transition-state theory on optB88-vdW//r2SCAN+rVV10 predicts that butanethiol adsorbed on m-HfO₂(1̄11) with surface hydroxyls present as bridging OH (2.3 nm⁻²) and terminal OH (2.3 nm⁻²) (1.31 nm² surface unit cell) (remark: not checked against measurements) has an Arrhenius activation energy of molecular desorption at 250 °C of 1.15 eV, a log10(k_des/s⁻¹) for molecular desorption at 150 °C of 4.2, a log10(k_des/s⁻¹) for molecular desorption at 250 °C of 6.9, a log10(k_des/s⁻¹) for molecular desorption at 350 °C of 8.6 and a log10(k_des/s⁻¹) for molecular desorption at 450 °C of 9.9.
transition-state theory on optB88-vdW//r2SCAN+rVV10 predicts that bis(cyclopentadienyl)dimethylhafnium adsorbed on a full inhibitor layer of aniline (bound by aniline → C6H6N* + ½ H2; 1.9 per nm²) on Ru (0001), bare (1.57 nm² surface unit cell) (remark: not checked against measurements; with estimated vibrations) has an Arrhenius activation energy of molecular desorption at 250 °C of 0.82 eV, a log10(k_des/s⁻¹) for molecular desorption at 150 °C of 8.0, a log10(k_des/s⁻¹) for molecular desorption at 250 °C of 9.9 and a log10(k_des/s⁻¹) for molecular desorption at 350 °C of 11.1.
transition-state theory on r2SCAN+rVV10 gives MoCl5 adsorbed on a full inhibitor layer of benzoic acid (bound by PhCOOH → C7H5O2* + ½ H2; 5.6 per nm²), less one molecule per cell, on clean TiN(100) surface (1.78 nm² surface unit cell) (remark: not checked against measurements; each molecule is taken to wait as the bound ion; the adsorbed precursor is ionized, so this holds only at about one per cell; with estimated vibrations) an Arrhenius activation energy of molecular desorption at 400 °C of 1.92 eV, a log10 of the frequency factor for molecular desorption in s⁻¹ at 400 °C of 16.8, a log10(k_des/s⁻¹) for molecular desorption at 250 °C of -1.7, a log10(k_des/s⁻¹) for molecular desorption at 400 °C of 2.5 and a log10(k_des/s⁻¹) for molecular desorption at 550 °C of 5.1.